Computed values

At the vdW-DF2 level, Ba substituting for La in La2NiO4 [Cmce] (25% Ba) shows a net μ$_{spin}$ per cell of 2.944 Bohr magnetons and a maximum site-projected spin moment of 1.307 Bohr magnetons.
According to r²SCAN+rVV10, a neutral missing O atom (next to 1 Ni and 2 Ti) in NiTi$_{2}$O$_{5}$ [Cmcm, no. 63] (48-atom cell) (remark: doubtful: the cell isn't fully relaxed) has a net μ$_{spin}$ per cell of 12 Bohr magnetons and a maximum site-projected spin moment of 1.660 Bohr magnetons.
At the HSE06 level, Mn substituting for Si in Ge$_{2}$Si [P31m, no. 157] (1 in 12) (remark: doubtful) shows a net μ$_{spin}$ per cell of 3 Bohr magnetons.
At the r2SCAN level, Mn substituting for Ru in Na$_{4}$RuH$_{6}$ [R$\bar{3}$c, no. 167] (1 in 4) shows a net μ$_{spin}$ per cell of 1 Bohr magnetons and a maximum site-projected spin moment of 0.966 Bohr magnetons.
At the r2SCAN level, Al substituting for Sn in a sheet of SnAt2 (1 in 12) shows a net μ$_{spin}$ per cell of 1 Bohr magnetons and a maximum site-projected spin moment of 0.436 Bohr magnetons.
According to r2SCAN, S substituting for O in SrRuOsO$_{6}$ [P312, no. 149] (5.56% S) (remark: doubtful) has a net μ$_{spin}$ per cell of 0.000 Bohr magnetons and a maximum site-projected spin moment of 1.457 Bohr magnetons.
According to rVV10, N substituting for Se (site 5 of 7) in W$_{3}$ReSSe$_{7}$ [Pm, no. 6] (7.14% N) (remark: doubtful) has a net μ$_{spin}$ per cell of 0.000 Bohr magnetons.
According to AM05, a neutral Cd antisite on the Sn site in Cd$_{3}$Sn$_{3}$WO$_{12}$ [R3, no. 146] (38-atom cell) (remark: doubtful: the moment doesn't fit the electron count, so bands are partly filled on this k-mesh) has a net μ$_{spin}$ per cell of 1.276 Bohr magnetons and a maximum site-projected spin moment of 0.236 Bohr magnetons.
At the LDA level, Ge substituting for Sb (site 1 of 2) in In6AlP5Sb2 [P1] (1 in 4) (remark: doubtful) shows a net μ$_{spin}$ per cell of 0.216 Bohr magnetons and a maximum site-projected spin moment of 0.079 Bohr magnetons.
At the PBEsol level, a neutral missing Cd atom (next to 4 Te) in Cd$_{3}$ZnS$_{2}$Te$_{2}$ [Pmm2, no. 25] (32-atom cell) (remark: doubtful) shows a net μ$_{spin}$ per cell of 0.221 Bohr magnetons and a maximum site-projected spin moment of 0.035 Bohr magnetons.
According to optB88-vdW, Al substituting for Pb (site 2 of 3) in Pb$_{4}$Hf$_{3}$TiO$_{12}$ [Pm, no. 6] (12.5% Al) has a net μ$_{spin}$ per cell of 1.003 Bohr magnetons and a maximum site-projected spin moment of 0.736 Bohr magnetons.
At the r2SCAN level, a neutral missing O atom (4-fold site) in Sr$_{2}$ZrTiO$_{6}$ [I4/m, no. 87] (30-atom cell) (remark: doubtful: the moment doesn't fit the electron count, so bands are partly filled on this k-mesh) shows a net μ$_{spin}$ per cell of 1.007 Bohr magnetons and a maximum site-projected spin moment of 0.138 Bohr magnetons.
At the r2SCAN level, a neutral Cd vacancy (next to 6 O) in Cd5B3O9F [Cm] (36-atom cell) shows a net μ$_{spin}$ per cell of 2 Bohr magnetons and a maximum site-projected spin moment of 0.192 Bohr magnetons.
According to LDA, a neutral missing Si atom in Cr$_{2}$Si$_{2}$O$_{7}$ [C2/m, no. 12] (33-atom cell) (remark: not the ground state) has a net μ$_{spin}$ per cell of 14 Bohr magnetons and a maximum site-projected spin moment of 2.634 Bohr magnetons.
According to N12, Zn substituting for Au in Sc$_{3}$CoAu$_{2}$ [P4/mmm, no. 123] (25% Zn) (remark: doubtful) has a net μ$_{spin}$ per cell of 0.809 Bohr magnetons.
At the PBEsol level, S substituting for F in Cs$_{2}$NaAlF$_{6}$ [Fm$\bar{3}$m, no. 225] (1 in 24) shows a net μ$_{spin}$ per cell of 1 Bohr magnetons and a maximum site-projected spin moment of 0.602 Bohr magnetons.
At the optPBE-vdW level, a neutral Ga antisite on the Sb site in Ga$_{3}$AlP$_{3}$Sb [Pmm2, no. 25] (32-atom cell) (remark: doubtful: the moment doesn't fit the electron count, so bands are partly filled on this k-mesh) shows a net μ$_{spin}$ per cell of 0.664 Bohr magnetons and a maximum site-projected spin moment of 0.079 Bohr magnetons.
At the LDA level, neutral H at an interstitial site in ZrTiSnS$_{6}$ [P3m1, no. 156] (36-atom cell) (remark: doubtful: the moment doesn't fit the electron count, so bands are partly filled on this k-mesh) shows a net μ$_{spin}$ per cell of 0.516 Bohr magnetons and a maximum site-projected spin moment of 0.075 Bohr magnetons.
At the r²SCAN+rVV10 level, Ag substituting for Al (site 4 of 4) in kyanite (Al$_{2}$SiO$_{5}$) (1 in 8) shows a net μ$_{spin}$ per cell of 2 Bohr magnetons and a maximum site-projected spin moment of 0.858 Bohr magnetons.
According to PBEsol, Hg substituting for In in monoclinic InNbO$_{4}$ (1 in 4) (remark: doubtful: the moment doesn't fit the electron count, so bands are partly filled on this k-mesh) has a net μ$_{spin}$ per cell of 0.719 Bohr magnetons and a maximum site-projected spin moment of 0.142 Bohr magnetons.
According to r2SCAN, a neutral missing Cl atom in RbCl$_{2}$F [P4/mmm, no. 123] (32-atom cell) has a net μ$_{spin}$ per cell of 1 Bohr magnetons.
At the r2SCAN level, a neutral Pb antisite on the Se site (site 3 of 4) in MgPb$_{7}$Se$_{8}$ [P$\bar{1}$, no. 2] (32-atom cell) shows a net μ$_{spin}$ per cell of 2 Bohr magnetons and a maximum site-projected spin moment of 0.449 Bohr magnetons.
According to PBEsol, Sn substituting for As in Ca$_{2}$AsI [P3m1, no. 156] (25% Sn) (remark: doubtful: the moment doesn't fit the electron count, so bands are partly filled on this k-mesh) has a net μ$_{spin}$ per cell of 0.778 Bohr magnetons and a maximum site-projected spin moment of 0.208 Bohr magnetons.
According to BEEF-vdW, In substituting for Ir in IrCo2Al3 [P4/mmm] (1 in 4) (remark: doubtful) has a net μ$_{spin}$ per cell of 3.429 Bohr magnetons.